[rev-vdW-DF2] RuO(dmpd) adsorbed on Ru(10-15), dmpd: 2,4-dimethylpentadienyl: shortest bond between an Ru atom of the adsorbate and an Ru atom of the surface = 2.43 angstrom, shortest C-Ru distance (adsorbate C, surface Ru) = 2.12 angstrom, shortest O-Ru distance (adsorbate O, surface Ru) = 1.98 angstrom, longest C-C bond length in the adsorbate = 1.52 angstrom, maximum Ru–C bond distance in the adsorbate = 2.26 angstrom, intra-adsorbate Ru–O bond length = 2.04 angstrom